With DFT (r2SCAN), we obtain for Zr2Ru12Si7 (P-6) a reflectivity at 450 nm of 56 %, a reflectivity at 550 nm of 56 %, a reflectivity at 633 nm of 55 % and a reflectivity at 650 nm of 55 %.